a Pbcn ZrO2 (111) slab in vacuum (5 cation layers) (Miller indices referred to a 5.0 × 5.6 × 5.2 Å cell, 1 HF adsorbed per 48 Å² surface cell on each side) was studied in r2SCAN+rVV10 (remark: not checked against measurements; the Pbcn crystal isn't quite a minimum; it may have no barrier to the lower form; sensitive to the arrangement of H; only metastable), where its mean bond length of F bound to 1 cation (at the face with the higher vacuum level) equals 1.98 Å, its mean Bader charge of F bound to 1 cation (at the face with the higher vacuum level) equals -0.74 e, its mean M–(μ_2-O) bond distance on the face with the higher vacuum energy level equals 2.02 angstrom, its mean QTAIM charge of O coordinated by 2 cations at the surface with the higher vacuum level equals -1.27 e, its mean M–(μ_3-O) bond distance on the face with the higher vacuum energy level equals 2.15 angstrom and its mean QTAIM charge of O coordinated by 3 cations at the surface with the higher vacuum level equals -1.32 e.